compound & space group & system & theory & remark & result \\
\hline
L12 TiPd$_{3}$ (311) surface & - & 7.0 Å film & r²SCAN & - & DOS near E$_{F}$ (about ±0.2 eV) 0.573 states/eV per atom \\
tetragonal Hf$_{4}$P$_{5}$ & I4/m & - & HSE06 & doubtful: it includes the strain energy of another functional's geometry & formation energy -1.2 eV atom⁻¹ \\
monoclinic ZnBi$_{2}$O$_{4}$ & C2/m & - & PBEsol & - & harmonic mean of the directional hole effective masses 0.935 m_0; arithmetic mean of the Voigt and Reuss shear moduli 30.30 GPa; Young's modulus E in the Hill approximation 78.33 GPa; ν$_{H}$ 0.292; longitudinal acoustic velocity (polycrystalline average) 3.433 km s⁻¹ \\
Ti4Nb2CN5 & C2/m & Cl substituting for N (site 3 of 3), 1 in 15 & TM & doubtful: it includes the strain energy of another functional's geometry & substitution energy E$_{sub}$ 3.6 eV \\
Pb4SnSSe4 & C2/m & (110) surface, 8.1 Å film & HSE06 & - & calculated minimum direct band gap 1.553 eV \\
triclinic ordered GaP$_{0.875}$As$_{0.125}$ & P1 & - & r²SCAN & - & lattice parameter along the a axis 3.873 Å; length of lattice vector b 8.666 Å; lattice parameter c 10.24 Å \\
La4Pd3Ag & Pmm2 & Co substituting for Pd (site 1 of 3), 1 in 12 & r²SCAN & - & DOS near E$_{F}$ (about ±0.4 eV) 0.804 states/eV per atom \\
wurtzite-stannite copper cadmium germanium selenide (010) surface & - & 13.7 Å film & PBEsol+D3(BJ) & - & ionization potential 4.9 eV \\
trigonal InAl$_{2}$PSb$_{2}$ (11$\bar{2}$0) surface & P3m1 & 10.7 Å film & PBEsol & - & ionization potential 4.8 eV \\
Ti2Ru4Ni2Al3Si & I4mm & - & BEEF-vdW & - & DOS near E$_{F}$ (about ±0.4 eV) 0.391 states/eV per atom \\
tetragonal Ca$_{2}$RhPt$_{3}$Si$_{4}$ & P$\bar{4}$m2 & neutral Si vacancy (site 1 of 3), 40-atom cell & r²SCAN+SOC & - & DOS near E$_{F}$ (about ±0.4 eV) 0.411 states/eV per atom \\
TiMo2Si3Ge3 & C2 & - & LDA & doubtful: it includes the strain energy of another functional's geometry & formation energy -0.4 eV atom⁻¹ \\